DFT results

Task: estimate the PBEsol on HSE06 bands + spin-orbit coupling result for cubic LiPtScSi (F-43m, cubic).
Answer: isotropically averaged electron mobility μ_e at room temperature 33.94 cm²/(V s), 300 K electron mobility averaged within the strain plane 33.94 cm²/(V s) and electron mobility perpendicular to the strained plane at room temperature 33.94 cm²/(V s)

Q: What does PBEsol on HSE06 bands + spin-orbit coupling give for cubic GePtZr (F-43m, cubic) (at p = 3 GPa)?
A: The isotropically averaged electron mobility μ_e at room temperature is 67.49 cm²/(V s) and the μ_h (300 K, directional average) is 185.0 cm²/(V s).

Q: What does PBEsol on HSE06 bands + spin-orbit coupling give for rhombohedral ordered CaS0.5Se0.5 (R-3m, rhombohedral) (under uniaxial strain of +0.75% in the [0001] direction)?
A: The isotropically averaged electron mobility μ_e at room temperature is 69.54 cm²/(V s), the electron mobility parallel to the applied stress at room temperature is 69.20 cm²/(V s), the mean electron mobility transverse to the applied stress at room temperature is 69.71 cm²/(V s), the μ_h (300 K, directional average) is 38.17 cm²/(V s), the μ_h along the stress axis at room temperature is 24.82 cm²/(V s) and the mean transverse hole mobility μ_h (⊥ loading axis, T = 300 K) is 44.85 cm²/(V s).

Q: What does PBEsol on HSE06 bands + spin-orbit coupling give for InGaN2 (P3m1)?
A: The isotropically averaged electron mobility μ_e at room temperature is 1913 cm²/(V s), the electron mobility in the ab plane at room temperature is 1801 cm²/(V s), the electron mobility μ_e in the c direction at room temperature is 2136 cm²/(V s), the electron mobility parallel to the applied stress at room temperature is 2136 cm²/(V s), the mean electron mobility transverse to the applied stress at room temperature is 1801 cm²/(V s) and the μ_h (300 K, directional average) is 49.96 cm²/(V s).

Task: estimate the PBEsol on HSE06 bands + spin-orbit coupling result for orthorhombic Sc2Se2Te (Immm, orthorhombic).
Answer: isotropically averaged electron mobility μ_e at room temperature 56.44 cm²/(V s), 300 K electron mobility averaged within the strain plane 63.59 cm²/(V s), electron mobility perpendicular to the strained plane at room temperature 42.16 cm²/(V s), μ_h (300 K, directional average) 202.2 cm²/(V s), average hole mobility in the strained plane at room temperature 147.7 cm²/(V s) and hole mobility perpendicular to the strained plane at room temperature 311.0 cm²/(V s)

Q: What does PBEsol on HSE06 bands + spin-orbit coupling give for rock-salt AlN (strained +2.4% in shear between [110] and [001])?
A: The isotropically averaged electron mobility μ_e at room temperature is 615.7 cm²/(V s) and the μ_h (300 K, directional average) is 161.8 cm²/(V s).
When unstrained AlN (P63mc) is measured, the electron mobility is 426 cm²/(V s). When unstrained AlN (wurtzite, P63mc) is measured, the hole mobility is 14 cm²/(V s) (highest value).

Q: What does PBEsol on HSE06 bands + spin-orbit coupling give for tetragonal H2HfTe (I4mm, tetragonal) (remark: doubtful)?
A: The isotropically averaged electron mobility μ_e at room temperature is 383.9 cm²/(V s), the electron mobility in the ab plane at room temperature is 345.5 cm²/(V s), the μ_h (300 K, directional average) is 317.6 cm²/(V s), the μ_h,ab (300 K) is 166.8 cm²/(V s) and the c-axis hole mobility at room temperature is 619.2 cm²/(V s).

Task: estimate the PBEsol on HSE06 bands + spin-orbit coupling result for cubic CInLi (F-43m, cubic).
Answer: isotropically averaged electron mobility μ_e at room temperature 6263 cm²/(V s) and μ_h (300 K, directional average) 280.5 cm²/(V s)

Q: What does PBEsol on HSE06 bands + spin-orbit coupling give for bulk Janus 3R-MoSSe (+1.5% (0001) biaxial strain) (remark: doubtful)?
A: The isotropically averaged electron mobility μ_e at room temperature is 122.2 cm²/(V s) and the 300 K electron mobility averaged within the strain plane is 183.1 cm²/(V s).

Q: What does PBEsol on HSE06 bands + spin-orbit coupling give for half-Heusler GeIrNb (F-43m, cubic) (under uniaxial strain of -1.5% in the [111] direction)?
A: The isotropically averaged electron mobility μ_e at room temperature is 730.6 cm²/(V s), the electron mobility parallel to the applied stress at room temperature is 715.1 cm²/(V s), the mean electron mobility transverse to the applied stress at room temperature is 738.3 cm²/(V s), the μ_h (300 K, directional average) is 131.8 cm²/(V s), the μ_h along the stress axis at room temperature is 129.6 cm²/(V s) and the mean transverse hole mobility μ_h (⊥ loading axis, T = 300 K) is 132.9 cm²/(V s).

Q: What does PBEsol on HSE06 bands + spin-orbit coupling give for orthorhombic ordered In0.25Ga0.75N (Pmm2, orthorhombic)?
A: The isotropically averaged electron mobility μ_e at room temperature is 2123 cm²/(V s).

Q: What does PBEsol on HSE06 bands + spin-orbit coupling give for tetragonal Al2GaP3 (I-4m2, tetragonal) (under uniaxial strain of +1.2% in the [001] direction)?
A: The isotropically averaged electron mobility μ_e at room temperature is 488.2 cm²/(V s), the electron mobility parallel to the applied stress at room temperature is 622.7 cm²/(V s), the mean electron mobility transverse to the applied stress at room temperature is 420.9 cm²/(V s), the μ_h (300 K, directional average) is 174.4 cm²/(V s), the μ_h along the stress axis at room temperature is 157.6 cm²/(V s) and the mean transverse hole mobility μ_h (⊥ loading axis, T = 300 K) is 182.8 cm²/(V s).